First-principles data

1. Hf1 O8 Ti3 in P-1, No. 2, Nb_{Hf}, in the growth regime where the defect forms most readily: r2SCAN with HSE06 band edges (remark: further charges may be stable) formation energy with Fermi level at valence band top (charge +1) -3.48 eV
2. Pd5B2/H-terminated diamond(100) stack: r2SCAN interface energy 1.57 J/m²